First-principles data

We ran HLE17 on ordered Si0.75Ge0.25O2 (Pmmm) and found that its theoretical smallest direct gap is 4.446 eV.